{"formula": "amorphous mixed oxide of indium, gallium and zinc in the atomic proportions 3:1:1", "case": "O atom (bonded to 2 In, 1 Ga and 1 Zn; 2.82 Å from the defect) at an O vacancy holding one H (charge -1; as H on metal; the missing O was bonded to 2 In and 2 Zn; nearest metals Zn at 1.7 Å, Zn at 1.9 Å, In at 2.4 Å, Zn at 2.5 Å and Ga at 3.2 Å)", "xc": "r2SCAN meta-GGA", "remark": "such values missed their lab check; a learned potential made the glass; it may ionize in a larger cell; metals trap two of the electrons, and in HSE06 such forms are almost never as stable as charge +1; includes a lasting rearrangement of the glass", "oxygen-17 quadrupolar coupling C_Q [MHz]": -2.60, "EFG asymmetry parameter η": 0.35}
{"formula": "amorphous In-Ga oxide (In:Ga = 1:1)", "case": "O atom (bonded to 4 In; 2.85 Å from the defect) at an O vacancy holding one H (charge -1; as H on metal; the missing O was bonded to 3 In and 1 Ga; nearest metals Ga at 1.9 Å, In at 2.4 Å, In at 2.6 Å, In at 2.7 Å and In at 3.1 Å)", "xc": "LAK on r2SCAN geometries", "remark": "such values missed their lab check; a learned potential made the glass; it may ionize in a larger cell; metals trap two of the electrons, and in HSE06 such forms are almost never as stable as charge +1; includes a lasting rearrangement of the glass", "oxygen-17 quadrupolar coupling C_Q [MHz]": -2.22}